Relaxed structures from a DFT study of the aqueous cleavage of the Ge-Si bond of GeF3-SiH3 (a cluster model of SiGe) by water; 3 further explicit waters

They can include metastable forms and fragments. Learned potentials proposed many of the starting structures.

The reactants' complex (3 F, 1 Ge, 11 H, 4 O and 1 Si atoms, singlet), relaxed in B3LYP-D4 in a continuum of water:
20
pbc="F F F"
F -1.018 2.502 -2.033
Ge 0.233 1.448 -1.297
F 1.529 1.963 -2.416
F -0.241 -0.062 -2.084
Si 0.609 1.953 0.997
O 2.124 -0.217 -0.646
O 1.064 -2.218 0.851
O -1.687 -1.982 0.518
O -1.973 0.754 0.124
H 0.397 0.715 1.767
H 2.009 2.425 1.081
H -0.337 3.029 1.361
H 2.937 0.086 -0.215
H 1.788 -0.968 -0.091
H 1.321 -3.103 0.551
H 0.086 -2.182 0.734
H -2.191 -2.326 1.274
H -1.999 -2.498 -0.243
H -1.937 -0.222 0.251
H -2.713 0.903 -0.484

The products' complex (3 F, 1 Ge, 11 H, 4 O and 1 Si atoms, singlet), relaxed in B3LYP-D4 in a continuum of water:
20
pbc="F F F"
F -3.485 1.216 0.878
Ge -1.881 0.501 0.607
F -2.258 -0.791 1.828
F -1.542 1.799 -0.646
Si 1.665 1.335 -1.752
O -0.496 1.033 1.625
O 0.234 -2.373 -0.065
O 1.325 -0.988 1.675
O -1.707 -0.793 -0.653
H 0.976 2.259 -2.685
H 3.074 1.166 -2.188
H 1.647 1.901 -0.381
H -0.063 1.81 1.233
H 1.322 -1.425 2.542
H 0.992 0.016 -1.762
H 0.835 -2.464 -0.826
H 0.743 -1.806 0.7
H 0.711 -0.211 1.757
H -0.557 -1.791 -0.365
H -1.534 -0.393 -1.522

An intermediate (3 F, 1 Ge, 11 H, 4 O and 1 Si atoms, singlet), relaxed in B3LYP-D4 in a continuum of water:
20
pbc="F F F"
F -0.495 -0.818 -1.132
Ge 0.878 0.501 -0.871
F 1.646 -0.67 0.278
F 2.192 1.752 -0.392
Si 1.353 0.44 -3.213
O -2.427 -1.582 0.515
O 0.677 -0.936 2.84
O -0.369 1.487 0.028
O -1.448 0.24 2.01
H 2.474 1.352 -3.533
H 0.118 0.855 -3.918
H 1.698 -0.96 -3.552
H -1.776 -1.376 -0.201
H -1.946 -0.505 1.501
H 1.174 -0.881 1.996
H 1.209 -0.444 3.486
H -1.051 0.813 1.26
H 0.028 2.327 0.314
H -0.634 -0.212 2.441
H -3.301 -1.381 0.143

The products' complex (3 F, 1 Ge, 11 H, 4 O and 1 Si atoms, singlet), relaxed in B3LYP-D4 in a continuum of water:
20
pbc="F F F"
F 0.67 -2.247 -1.366
Ge 0.651 -0.709 -0.407
F 0.852 0.737 0.644
F -0.487 -1.422 0.743
Si -3.365 0.177 0.622
O 0.079 0.293 -1.758
O 2.481 -1.006 -0.126
O -1.391 2.673 -1.542
O 3.708 -0.064 1.811
H -2.32 1.003 1.269
H -3.644 -1.021 1.452
H -4.61 0.978 0.499
H -0.907 1.822 -1.612
H -0.123 -0.242 -2.543
H 2.82 -1.884 -0.379
H 3.003 -0.617 0.723
H -2.277 2.476 -1.882
H -2.924 -0.242 -0.729
H 3.221 -0.198 2.642
H 4.563 -0.508 1.939

An intermediate (3 F, 1 Ge, 11 H, 4 O and 1 Si atoms, singlet), relaxed in B3LYP-D4 in a continuum of water:
20
pbc="F F F"
F -1.332 -0.303 1.025
Ge 0.032 0.704 1.615
F -0.412 2.405 1.33
F -0.743 0.769 3.282
Si 2.191 -0.12 2.252
O -1.834 -1.089 -1.604
O 0.904 -1.528 -1.618
O 0.663 0.815 -0.378
O -1.205 1.569 -2.121
H 2.634 -1.051 1.192
H 2.056 -0.789 3.563
H 3.066 1.072 2.329
H -2.609 -1.64 -1.795
H 0.858 -0.078 -0.793
H 1.159 -2.272 -1.051
H -0.072 -1.602 -1.72
H -0.014 1.226 -0.993
H -1.843 -0.935 -0.639
H -1.884 2.172 -1.782
H -1.615 0.675 -2.091
